Within DFT-PBEsol, the (001) face of B3 Ir1 Nb1 (#63) (4.7 Å film) is found to have a DOS near E_F (about ±0.2 eV) of 0.542 states/eV per atom.
Within DFT (r2SCAN), a (311) surface slab of ytterbium trialuminide (YbAl3) (about 8 Å thick) is found to have a DOS near E_F (about ±0.2 eV) of 0.793 states/eV per atom.
The (100) face of Cu1 Nb1 Pt1 Rh1 (#119) (3.9 Å film) was studied in vdW-DF3-opt1, where its DOS near E_F (about ±0.2 eV) equals 0.510 states/eV per atom.
A 2D form of vanadium ditelluride (VTe2) (#160) (3 layers) was studied in rev-vdW-DF2, where its DOS near E_F (about ±0.2 eV) equals 0.374 states/eV per atom, its spin polarization P close to the Fermi level equals -35.99 % and its largest local magnetic moment (spin contribution) equals 0.921 μB.
The (0001) face of Al3 Rh1 (#194) (11.6 Å film) was studied in rev-vdW-DF2, where its DOS near E_F (about ±0.2 eV) equals 0.540 states/eV per atom.
Within DFT (r2SCAN), the (110) face of In2 Mg4 N1 (#141) (4.6 Å film) is found to have a DOS near E_F (about ±0.2 eV) of 0.313 states/eV per atom.
Within WC, In2 Mg3 Zn1 (#123) is found to have a DOS near E_F (about ±0.2 eV) of 0.389 states/eV per atom.
Within hybrid DFT (HSE06), the (10-10) face of Al1 In2 La6 (#189) (7.3 Å film) is found to have a DOS near E_F (about ±0.2 eV) of 1.151 states/eV per atom.
The (10-10) face of Au1 Cu1 O2 (#194) (5.2 Å film) was studied in DFT (r2SCAN), where its DOS near E_F (about ±0.2 eV) equals 0.388 states/eV per atom and its largest local magnetic moment (spin contribution) equals 0.000 μB.
Within hybrid DFT (HSE06), the (001) face of Hf1 Ta5 W6 (#71) (6.8 Å film) is found to have a DOS near E_F (about ±0.2 eV) of 0.818 states/eV per atom.
The (001) face of Ni1 Pd2 (#139) (5.4 Å film) was studied in DFT (r2SCAN), where its DOS near E_F (about ±0.2 eV) equals 1.052 states/eV per atom, its spin polarization P close to the Fermi level equals -67.41 % and its largest local magnetic moment (spin contribution) equals 1.089 μB.
Within rev-vdW-DF2, Mo1 Ta2 Ti6 (#147) is found to have a DOS near E_F (about ±0.2 eV) of 1.078 states/eV per atom.
Within HISS, the (100) face of Ag2 In3 (#12) (4.5 Å film) (remark: doubtful) is found to have a DOS near E_F (about ±0.2 eV) of 0.338 states/eV per atom.
Within rev-vdW-DF2, the (001) surface of V4Rh (C2/m) (15.7 Å film) is found to have a DOS near E_F (about ±0.2 eV) of 1.081 states/eV per atom.
The (110) face of Fe1 Pd2 Zn1 (#123) (5.9 Å film) was studied in WC, where its DOS near E_F (about ±0.2 eV) equals 0.624 states/eV per atom, its spin polarization P close to the Fermi level equals -59.48 % and its largest local magnetic moment (spin contribution) equals 3.360 μB.
Within DFT (r2SCAN), the (0001) face of beta-plutonium sesquioxide (11.7 Å film) (remark: doubtful) is found to have a DOS near E_F (about ±0.2 eV) of 0.972 states/eV per atom and a spin polarization P close to the Fermi level of 100 %.
A (110) film of MgHfZrAg (about 9 Å thick) was studied in DFT (r2SCAN), where its DOS near E_F (about ±0.2 eV) equals 0.843 states/eV per atom.
Au2 Cu2 Sn1 (#127) was studied in DFT (r2SCAN), where its DOS near E_F (about ±0.2 eV) equals 0.231 states/eV per atom.
The (010) face of Fe1 Nb1 P1 (#62) (7.1 Å film) was studied in DFT (r2SCAN), where its DOS near E_F (about ±0.2 eV) equals 0.802 states/eV per atom, its spin polarization P close to the Fermi level equals -29.16 % and its largest local magnetic moment (spin contribution) equals 2.271 μB.
The (110) face of Cu1 Nb1 Ru1 (#107) (9.1 Å film) was studied in hybrid DFT (HSE06), where its DOS near E_F (about ±0.2 eV) equals 0.479 states/eV per atom.
The (11-20) face of C1 Nb1 Ti1 (#160) (7.7 Å film) was studied in hybrid DFT (HSE06), where its DOS near E_F (about ±0.2 eV) equals 0.471 states/eV per atom.
epsilon-HFeO2 (Pmn21) was studied in DFT-PBEsol, where its DOS near E_F (about ±0.2 eV) equals 0.466 states/eV per atom, its spin polarization P close to the Fermi level equals -99.72 % and its largest local magnetic moment (spin contribution) equals 0.846 μB. When HFeO2 (α (goethite), Pnma) is measured, the ordered moment is 4 μB (for Fe).
The (100) surface of Ca2MgRh2 (P4/mbm) (13.9 Å film) was studied in hybrid DFT (HSE06), where its DOS near E_F (about ±0.2 eV) equals 0.208 states/eV per atom.
The (0001) face of Ga1 Rh1 Zn2 (#194) (15.8 Å film) was studied in HSE12s, where its DOS near E_F (about ±0.2 eV) equals 0.412 states/eV per atom.
The (100) face of Pd3 Pt1 (#139) (3.9 Å film) was studied in mBEEF, where its DOS near E_F (about ±0.2 eV) equals 1.805 states/eV per atom.
The (001) face of Cu1 La1 Zr1 (#63) (7.4 Å film) was studied in DFT-PBEsol, where its DOS near E_F (about ±0.2 eV) equals 1.382 states/eV per atom.
The (10-10) face of Bi1 Ca1 (#194) (4.2 Å film) was studied in DFT (r2SCAN) (remark: doubtful), where its DOS near E_F (about ±0.2 eV) equals 0.273 states/eV per atom.
The (010) face of Ge2 Si1 Sn2 (#12) (3.8 Å film) was studied in DFT-PBEsol (remark: doubtful), where its DOS near E_F (about ±0.2 eV) equals 0.574 states/eV per atom.
The (010) face of Mo4 Ta1 Ti1 (#65) (19.1 Å film) was studied in DFT (r2SCAN), where its DOS near E_F (about ±0.2 eV) equals 1.004 states/eV per atom.
The (100) surface of Ca2Pd2Ge (C2/c) (9.4 Å film) was studied in DFT (r2SCAN), where its DOS near E_F (about ±0.2 eV) equals 0.425 states/eV per atom.
The (001) face of Sn1 V1 (#139) (7.4 Å film) was studied in DFT (r2SCAN) (remark: doubtful), where its DOS near E_F (about ±0.2 eV) equals 0.798 states/eV per atom.
The (101) face of Nb1 Rh1 (#123) (11.4 Å film) was studied in DFT-PBEsol (remark: doubtful: the cells may differ in a second way, such as a distortion that only some of them made, so their differences needn't come from the stated change), where its DOS near E_F (about ±0.2 eV) equals 0.705 states/eV per atom.